In experiments on ThGe (NaCl type, Fm-3m), the density is 9.15 g/cm³ (pycnometry). DFT-r2SCAN predicts that ThGe (space group P63/mmc) has a density of 9.06 g/cm³, a cohesive energy of 5.76 eV/atom and a states at Fermi level of 0.255 per eV per atom.
DFT-r2SCAN gives CaMgSiS4 (space group Pnma) a density of 2.32 g/cm³, an energy above competing phases of -5 meV/atom and a cohesive energy of 4.45 eV/atom.
DFT-r2SCAN predicts that Na2TiN2 (space group Ibam) has a density of 2.76 g/cm³, an energy above competing phases of 29 meV/atom and a cohesive energy of 4.18 eV/atom.
r²SCAN+rVV10 predicts that Na2SbAsO6 (space group R3) has a density of 4.76 g/cm³, an energy above competing phases of 12 meV/atom and a cohesive energy of 4.27 eV/atom.
rev-vdW-DF2 predicts that Zr3Te2 (space group I4/mmm) has a density of 6.99 g/cm³, an energy above competing phases of 53 meV/atom and a states at Fermi level of 0.56 per eV per atom.
DFT (LDA) predicts that ScTiPd2Sn2 (space group P-4m2) has a density of 7.69 g/cm³, an energy above competing phases of 39 meV/atom and a states at Fermi level of 0.80 per eV per atom.
DFT-r2SCAN predicts that Hf5PbSnB8 (space group P3m1) has a density of 11.37 g/cm³, an energy above competing phases of 60 meV/atom, a cohesive energy of 6.68 eV/atom and a states at Fermi level of 0.18 per eV per atom.
DFT-r2SCAN gives NaLuPt6Ag2B2 (space group P6/mmm) a density of 13.48 g/cm³, an energy above competing phases of 35 meV/atom, a cohesive energy of 5.37 eV/atom and a states at Fermi level of 0.24 per eV per atom.
DFT-r2SCAN predicts that LiHgSn2P2 (space group P-3m1) has a density of 6.06 g/cm³, an energy above competing phases of 40 meV/atom, a cohesive energy of 2.75 eV/atom and a states at Fermi level of 0.27 per eV per atom.
In the lab, BiCu3S3 (P212121) shows a density of 6.19 g/cm³ (wittichenite, synthetic). DFT-r2SCAN predicts that BiCu3S3 (space group P212121) has a density of 6.12 g/cm³, an energy above competing phases of 12 meV/atom and a cohesive energy of 3.55 eV/atom.
DFT-r2SCAN predicts that Sc4Zr5C8 (space group P-1) has a density of 5.11 g/cm³, an energy above competing phases of 53 meV/atom, a cohesive energy of 7.01 eV/atom and a states at Fermi level of 0.10 per eV per atom.
r²SCAN+D4 predicts that Ti2GeTe2 (space group P-3c1) has a density of 5.88 g/cm³, an energy above competing phases of 54 meV/atom and a states at Fermi level of 0.34 per eV per atom.